1. GdWO4I (C2/m): r2SCAN meta-GGA ⟨q_Bader⟩(Gd) 2.21 e, ⟨q_Bader⟩(W) 2.99 e, ⟨q_Bader⟩(O) -1.14 e, ⟨q_Bader⟩(I) -0.63 e
2. yttrium titanium germanide (Y2TiGe2) (P4/mbm, tetragonal): r2SCAN meta-GGA ⟨q_Bader⟩(Y) 1.53 e, ⟨q_Bader⟩(Ti) 0.50 e, ⟨q_Bader⟩(Ge) -1.78 e
3. lanthanum iridium tin silicide (La2Ir4SnSi3) (P-4m2, tetragonal): r2SCAN meta-GGA ⟨q_Bader⟩(La) 1.63 e, ⟨q_Bader⟩(Ir) -1.50 e, ⟨q_Bader⟩(Sn) 0.61 e, ⟨q_Bader⟩(Si) 0.71 e
4. Ni5Al (P-62m): r2SCAN meta-GGA ⟨q_Bader⟩(Ni) -0.41 e, ⟨q_Bader⟩(Al) 2.03 e
5. Sc3Mg2Pd intermetallic (Cmmm, orthorhombic): r2SCAN meta-GGA ⟨q_Bader⟩(Sc) 1.20 e, ⟨q_Bader⟩(Mg) -0.20 e, ⟨q_Bader⟩(Pd) -3.20 e
6. Rh7Pt2 intermetallic (P-31m, trigonal): r2SCAN meta-GGA ⟨q_Bader⟩(Rh) 0.07 e, ⟨q_Bader⟩(Pt) -0.24 e
7. vanadium germanide (V5Ge) (Cmmm, orthorhombic): r2SCAN meta-GGA ⟨q_Bader⟩(V) 0.25 e, ⟨q_Bader⟩(Ge) -1.23 e
8. C15H19IN2O2S (P-1, triclinic): r²SCAN+rVV10 ⟨q_Bader⟩(C) 0.08 e, ⟨q_Bader⟩(H) 0.10 e, ⟨q_Bader⟩(O) -1.38 e, ⟨q_Bader⟩(N) -1.38 e, ⟨q_Bader⟩(S) 3.10 e, ⟨q_Bader⟩(I) -0.70 e
9. C3H8Cl5N2NaO2Os (P-1, triclinic): r²SCAN+rVV10 ⟨q_Bader⟩(Na) 0.89 e, ⟨q_Bader⟩(Os) 1.59 e, ⟨q_Bader⟩(C) 0.31 e, ⟨q_Bader⟩(O) -1.24 e, ⟨q_Bader⟩(N) -0.81 e, ⟨q_Bader⟩(H) 0.42 e
10. strontium iridium nitride (Sr2IrN) (P4/mmm, tetragonal): r²SCAN+rVV10 ⟨q_Bader⟩(Sr) 1.20 e, ⟨q_Bader⟩(Ir) -0.90 e, ⟨q_Bader⟩(N) -1.37 e
11. NH4CoBr3 (P-1): r²SCAN+U+rVV10 ⟨q_Bader⟩(N) -1.14 e, ⟨q_Bader⟩(H) 0.49 e, ⟨q_Bader⟩(Co) 1.13 e, ⟨q_Bader⟩(Br) -0.65 e
12. Ca8NiAu2 intermetallic (C2/m, monoclinic): r2SCAN meta-GGA ⟨q_Bader⟩(Ca) 1.14 e, ⟨q_Bader⟩(Ni) -3.32 e, ⟨q_Bader⟩(Au) -2.89 e
13. potassium yttrium borohydride (Cmcm, orthorhombic): r2SCAN meta-GGA ⟨q_Bader⟩(K) 0.89 e, ⟨q_Bader⟩(Y) 2.11 e, ⟨q_Bader⟩(B) 1.76 e, ⟨q_Bader⟩(H) -0.63 e
14. Sr3UZr2N6 (C2/m): r2SCAN meta-GGA ⟨q_Bader⟩(Sr) 1.35 e, ⟨q_Bader⟩(U) 2.28 e, ⟨q_Bader⟩(Zr) 2.24 e, ⟨q_Bader⟩(N) -1.80 e
15. strontium indium oxide (Sr3InO) (P63/mmc, hexagonal): r²SCAN+rVV10 ⟨q_Bader⟩(Sr) 1.30 e, ⟨q_Bader⟩(In) -2.37 e, ⟨q_Bader⟩(O) -1.54 e
16. Cs2Pa3OsO12 (R-3m): r2SCAN meta-GGA ⟨q_Bader⟩(Cs) 0.92 e, ⟨q_Bader⟩(Pa) 3.00 e, ⟨q_Bader⟩(Os) 2.86 e, ⟨q_Bader⟩(O) -1.14 e